With MACE-MPA-0 (machine-learned potential), we obtain for BeAg2SnSe4 in I-4, no. 82 a bulk modulus B0 of 48 GPa.

Calculations on Mn2NiIn3 in P4/mmm, no. 123 with PBEsol yield a DOS near EF (about ±0.2 eV) of 0.652 states/eV per atom, a spin polarization near EF of -15.04 % and a largest single-site spin moment (m_max) of 3.036 Bohr magnetons.

Calculations on MnCr2GeS6 in R3, no. 146 (R3 atomic arrangement with 38% mixed pairs) with r2SCAN-L (remark: doubtful: it includes the strain energy of another functional's geometry) yield an E_form of -0.69 eV/atom.

Calculations on Rb4Al5In in Imm2, no. 44 (under biaxial strain of -1% in the (001) plane) with PBEsol+D3 yield a DOS near EF (about ±0.2 eV) of 0.096 states/eV per atom.

With MS1, we obtain for CrTa4NbSi6 in P2/m, no. 10 (remark: doubtful: it includes the strain energy of another functional's geometry) an E_form of 0.17 eV/atom.

Calculations on Ag5Al2 in I4/mmm, no. 139 (at p = 2.5 GPa) with r2SCAN yield a DOS near EF (about ±0.2 eV) of 0.218 states/eV per atom.

With v2-sregTM, we obtain for Cu4ZnCdO8 in F-43m, no. 216 a DOS near EF (about ±0.4 eV) of 0.313 states/eV per atom, a spin polarization near EF of 59.16 % and a largest single-site spin moment (m_max) of 0.940 Bohr magnetons.

With r2SCAN, we obtain for copper(I) perrhenate in I41cd, no. 110 a cell volume per atom of 14.9 Å³/atom.